{"compound": "reaction Rh(hfac)(CO)2* → Rh(CF3C(O)CC(CF3)O)(CO)2* + H* on Rh(111) precovered with 5.7 CO per nm²", "system": "1.57 nm² cell, hfac: hexafluoroacetylacetonate", "method": "optB88-vdW//rev-vdW-DF2", "remark": "the same calculation in rev-vdW-DF2 missed its lab check on clean surfaces' barriers; the barrier may be too high, as the path starts above the reactants' lowest state", "activation energy (E_a) relative to the adsorbed reactant state [eV]": 1.45, "E_TS − E(gas-phase reactant) [eV]": -1.24, "transition-state destabilization relative to the clean surface, both energies referenced to the gas (positive = less stable) [eV]": 0.68}
{"compound": "clean, dimerized Si0.5Ge0.5(100) with p(2x2) dimer buckling", "system": "Si atom (bonded to 3 C and N) of intact adsorbed SiMe3(NMe2), at a coverage of 0.82/nm²", "method": "r²SCAN ΔSCF on r²SCAN+rVV10 geometries", "remark": "not checked against measurements; one random arrangement of the alloy", "Si 2p3/2 core-level shift relative to Si bonded to N and 3 C in gas-phase SiMe3(NMe2) [eV]": 0.75, "initial-state part of the Si 2p3/2 BE shift, referenced to Si bonded to N and 3 C in gaseous SiMe3(NMe2) [eV]": 2.25, "final-state effect on the Si 2p3/2 BE shift, referenced to Si bonded to N and 3 C in the gas-phase DMATMS molecule [eV]": -1.50}
{"compound": "oxidation of the In–Sb bond in the InSb cluster model InCl2(H2O)-SbH2 by Br2 in aqueous solution", "system": "with 3 extra water molecules treated explicitly, 1 mol L⁻¹ etchant, oxidation via a multistep mechanism", "method": "ωB97M-V/SMD//B3LYP-D4", "remark": "this method missed its lab check; no saddle was found, so a constrained structure stands in for it; includes the metal's uptake of water; the metal may hold too few waters", "electronic energy of the first transition state relative to the separated reactants (Sb-Br forms and Br-Br breaks) [kJ/mol]": -45.4}
{"compound": "amorphous gallium zinc oxide with an atomic Ga:Zn ratio of 1:1", "system": "H atom (of a hydroxyl; nearest O at 0.975 and 1.87 Å; its O has Zn at 1.94 Å (which has 4 O), Zn at 2.05 Å (6 O)) at interstitial H (charge -1; as a hydroxyl; nearest metals Zn at 2.2 Å, Zn at 2.5 Å, Ga at 2.7 Å, Ga at 2.8 Å and Ga at 3.0 Å)", "method": "HSE06 on r²SCAN geometries", "remark": "such values missed their lab check, which had only other elements; a learned potential made the glass; metals trap two of the electrons", "²H quadrupole coupling C_Q (eQV_zz/h) [MHz]": 0.270, "η_Q": 0.02}
{"compound": "dimerized Si(100)-(2×1) with one terminal Si-H bond per dimer atom", "system": "etch step Br2(g) → Br (on a further Si and a further Si) + Br (on a further Si), with the surface's Si-Si parted (the first reaction of Br2 near the Si-Si back bond of (*Si)2SiBr2; once the site has reacted with 1 HBr), 1.18 nm² slab model", "method": "r²SCAN+rVV10", "ΔZPE‡ (relative to the adsorbed state) [eV]": 0.00, "ZPE(TS) − ZPE(separated reactants) [eV]": 0.01, "ΔZPE_ads (before reaction) [eV]": 0.01, "ZPE(product) − ZPE(separated reactants) [eV]": 0.03}
{"compound": "ordered Ga0.5Al0.5Sb", "space_group": "P-4m2", "system": "zinc in an interstitial position (Zn_{i}), alloy with ordered site occupancies", "method": "HSE", "remark": "a lower state may be missing; spin-orbit coupling matters here, and is left out; this method missed its lab check", "(+/0) charge transition level above the VBM [eV]": 0.90, "(+/0) charge transition level below the CBM [eV]": 0.19}
{"compound": "interstitial O close to the interface of Al2O3 on the As-terminated (001) surface of In0.5Ga0.5As", "system": "5.2 Å into the amorphous Al2O3 from interface 2, the lower As-terminated (001) face of In0.5Ga0.5As against Al2O3, bonded to 3 Al at charge -2", "method": "HSE", "remark": "one site in one model", "net spin polarization N↑ − N↓ in charge state -2 [Bohr magnetons]": 0.00, "distance from the O atom to its nearest bonded neighbor, Al, in the -2 charge state [Å]": 1.737, "atomic charge of O in the intrinsic atomic orbital basis, charge state -2 [e]": -0.92}
{"compound": "one additional Ni atom in an amorphous borosilicate network with four B atoms per 15 Si atoms", "system": "charge state -1, averaged over the lowest-energy site in each cell", "method": "r²SCAN", "remark": "this method missed its lab check; the glass is a bond-switching model", "NN distance around Ni [Å]": 1.96}
{"compound": "reaction Ti(N(CH3)2)2Cl2* → Ti(CH3NCH2)(N(CH3)2)Cl2* + H* on Al-terminated γ-TiAl(110) precovered with 3.7 CH3CH(CH2)CH3 per nm²", "system": "lateral cell area: 1.37 nm²", "method": "r²SCAN+rVV10//rev-vdW-DF2", "remark": "the same calculation in rev-vdW-DF2 missed its lab check on clean surfaces' barriers; the barrier may be too high, as the path starts above the reactants' lowest state; the surface itself rearranges; the energy of spin polarization is rev-vdW-DF2's; the layer rearranges into a higher form than its reference, and a lower one may exist; may include a further rebuilding of the surface; the slab's lower magnetic state isn't used; it binds differently on the clean surface", "transition-state destabilization relative to the clean surface, both energies referenced to the gas (positive = less stable) [eV]": 2.67}
{"compound": "surface reaction cyclo[C(CH2CH3)CH2CH2CH2CH2](ads) → cyclo[C(CH2CH3)CH2CH2CH2CH](ads) + H(ads) on RuAl(110) with mixed Al/Ru termination", "method": "harmonic transition-state theory on RPBE//rev-vdW-DF2", "log10 of the reverse rate constant in s⁻¹ at 300 °C, per site at unit coverages": 7.8}
{"compound": "interstitial O in a non-crystalline In-Ga-Zn mixed oxide (In:Ga:Zn = 3:2:1 by moles of metal)", "system": "mean over 3 sites with 1 In + 2 Ga around the defect's anion", "method": "HSE", "remark": "a learned potential made the glass; not checked against measurements; it may sooner change its charge at some sites; a lower hop is often missed", "lowest single-hop barrier (charge -2, the spare oxide ion moves on) [eV]": 0.87}
{"compound": "otherwise clean Si0.25Ge0.75(001)-2×1", "system": "band of the Si-H stretch of SiH bonded to two Ge and Si (2 modes per cell) at the reacting site before the step H* + H* → H2(g) (at the two atoms of one dimer (Si-H and Si-H)), A_cell = 2.5 nm²", "method": "GGA-PBEsol", "average length of the stretching bonds [Å]": 1.507}
{"compound": "Ta4N3", "space_group": "I4/mmm", "system": "vacancy-ordered rock-salt structure", "method": "RPBE on r²SCAN geometries", "formation energy [eV atom⁻¹]": -0.75}
{"compound": "RhAl", "space_group": "Pm-3m", "system": "in tension along [100], other stresses relaxed", "method": "r²SCAN", "length of the most stretched Rh–Rh bond at 12.5% tensile strain [Å]": 3.349, "length of the most stretched Rh–Rh bond at 15% tensile strain [Å]": 3.423, "length of the most stretched Rh–Rh bond at 17.5% tensile strain [Å]": 3.497, "length of the most stretched Rh–Rh bond at 20% tensile strain [Å]": 3.572, "length of the most stretched Rh–Rh bond at 22.5% tensile strain [Å]": 3.646, "length of the most stretched Rh–Rh bond at 25% tensile strain [Å]": 3.721}
{"compound": "clean rutile TiO2 (110) surface", "system": "ordered monolayer of the amine C18H39N (R-NH2 → RNH2*, R = octadecyl), molecular coverage 3.49 nm⁻², 2 per periodic cell", "method": "rev-vdW-DF2", "remark": "this kind of calculation missed its lab check; sensitive to the slab's thickness; such changes were mostly too negative", "work function shift ΔΦ on coating (vacuum-level step, excluding band bending) [eV]": -2.14}
{"compound": "lithium and phosphorus co-doped zinc blende GaN, 12.5 at.% Li and 12.5 at.% P on the cation sublattice", "system": "zero stress, one Ga36Li6P6N48 special quasirandom structure (SQS)", "method": "GGA-PBEsol", "remark": "not checked against measurements", "E − E_wz [meV per formula unit]": -78.8}
{"compound": "a shorted capacitor of polar (Pca21) Hf0.5Zr0.5O2 (001) between Si-ended CoSi2(001) electrodes", "system": "8 cation planes thick, ordered alloy, fluorite-type CoSi2 strained to fit the film, abrupt single-domain model, polarization counted from cubic fluorite, with 1/2 F added for each outermost cation at its top interface, polarized toward the top interface", "method": "r²SCAN+rVV10", "remark": "not checked against measurements", "bulk-averaged out-of-plane polar cation–anion offset Δz_bulk [Å]": 0.29}
{"compound": "In-Ga-Zn oxide (amorphous, 5:1:6 metal atomic ratio)", "system": "In atom (bonded to 5 O and 1 H; to 6 O without the defect; 1.81 Å from the defect) at an O vacancy holding one H (charge -1; as H on metal; the missing O was bonded to 2 In and 2 Zn; nearest metals Zn at 2.0 Å, In at 2.0 Å, Zn at 2.2 Å, In at 2.4 Å and Zn at 3.1 Å)", "method": "HSE06 on r²SCAN geometries", "remark": "such values missed their lab check, which had only other elements; a learned potential made the glass; it may ionize in a larger cell; metals trap two of the electrons, and in HSE06 such forms are almost never as stable as charge +1", "C_Q (e²qQ/h) of ¹¹⁵In [MHz]": -334}
{"compound": "ordered Mg0.25Zn0.75Se", "space_group": "P-43m", "system": "zinc-site iridium (Ir_{Zn}), alloy with ordered site occupancies", "method": "DD-RSH-CAM", "zero-phonon line for electron capture in charge state +1 [eV]": 2.42, "Franck-Condon shift d_FC for capture of an electron by a center of charge +1 [eV]": 0.47, "average phonon energy ⟨ħω⟩ for electron trapping at a defect of charge +1 [meV]": 24, "S (Huang–Rhys, lower bound) for e⁻ capture at q = +1": 19.5, "classical electron capture barrier ΔE_b (initial charge +1) [eV]": 2.00, "PL peak position for radiative electron capture by the +1 charge state [eV]": 1.94}
{"compound": "H-passivated Ge(111) surface with one H per top-layer Ge", "system": "ordered monolayer of the alkyne C12H5F17 (Ge-H* + R-C≡CH → Ge-CH=CHR*, R = 1H,1H,2H,2H-perfluorodecyl), molecular coverage 3.61 nm⁻², 2 per periodic cell", "method": "rev-vdW-DF2", "remark": "not checked against measurements", "energy change per molecule on reaction of the gas with the uncoated surface (negative if energy is released) [eV]": -2.49, "area-normalized reaction energy with respect to the uncoated substrate and the vapor (negative values favorable) [eV/nm²]": -9.0}
{"compound": "amorphous indium zinc oxide with an atomic In:Zn ratio of 2:1", "system": "In atom (bonded to 5 O at 2.07 to 2.39 Å), quenched, defect-free, sample ID 5", "method": "HSE06 on r²SCAN geometries", "remark": "such values missed their lab check, which had only other elements; a learned potential made the glass", "C_Q (e²qQ/h) of ¹¹⁵In [MHz]": 153}
{"compound": "one water molecule incorporated either molecularly or dissociatively (two OH) in amorphous InZnO of composition In:Zn = 5:1", "system": "at a site beside a void where it rests at charge 0 as two hydroxyls, with O bonded to Zn at 2.00 Å, In at 2.27 Å, In at 2.28 Å, and O bonded to Zn at 2.10 Å, In at 2.20 Å, In at 2.22 Å", "method": "DD-PBE0", "remark": "a learned potential made the glass; not checked against measurements, and a related check on crystals missed; one site in one model; includes a lasting rearrangement of the glass", "energy change on splitting the molecule into two hydroxyl groups [eV]": -0.75}
{"compound": "O vacancy with 2 added F atoms near the amorphous HfO2/amorphous SiO2 interface", "system": "in the amorphous SiO2, 1.5 Å away from interface 1", "method": "HSE", "remark": "one site in one model", "net spin polarization N↑ − N↓ in charge state 0 [Bohr magnetons]": 0.00}
{"compound": "In2O3 (amorphous)", "system": "reaction In-O + H2 → In-H + H-O of one molecule with one In-O bond, for one 2.23 Å bond chosen as representative, with 6 O around the In under attack and 4 In around the leaving O, at 101°, 103° and 114° to the bond", "method": "rev-vdW-DF2 on r²SCAN+rVV10 geometries", "remark": "barely checked against measurements; a learned potential made the glass; probably about 0.2 eV too low, to judge by coupled cluster on molecules; the search is unsure in glasses with a metal; reducing the cations instead may be far more favourable", "transition state energy E_TS (referenced to the free gas and pristine glass) [eV]": 1.80}